{"formula": "monoclinic Ga2O3", "case": "substitutional carbon on the oxygen site, O site with CN = 4, q = -2, Cs defect geometry", "xc": "RPBE at r²SCAN's lattice", "average C–Ga bond length over 2 bonds to the defect C [Å]": 1.891}